First-principles data

## pristine β-Si3N4(0001), band of the antisymmetric deformation of CH3 bonded to N (4 modes per cell) at the reacting site after the step SiMe3(NMe2) → SiMe3* + NMe2*, cell area 1.5 nm²
rev-vdW-DF2 results
remark: such values missed their lab check in r2SCAN+rVV10; the product may have lower forms
intensity-weighted average harmonic wavenumber: 1445 cm⁻¹

## MgO(100) with 2 F substituted for each O at 2.8 per nm², from the bare surface, recoil ejection of F from the surface, 1.41 nm² slab at 0 K, F launched along the outward normal from 2.01 Å below the top atom, 4 bonds to substrate Mg
r2SCAN molecular dynamics results
remark: not checked against measurements; it passes close to another atom; a weaker kick sends it skimming sideways, and might free it in the end; from the kinematics of one elastic head-on hit from behind, so not a sputtering threshold
minimum He ion energy needed to transfer the threshold recoil energy: 28.8 eV
minimum Ne ion energy needed to transfer the threshold recoil energy: 16.6 eV
minimum Ar ion energy needed to transfer the threshold recoil energy: 18.9 eV
minimum Kr ion energy needed to transfer the threshold recoil energy: 27.4 eV
minimum Xe ion energy needed to transfer the threshold recoil energy: 37.4 eV
minimum incident electron energy to transfer the threshold recoil energy: 127 keV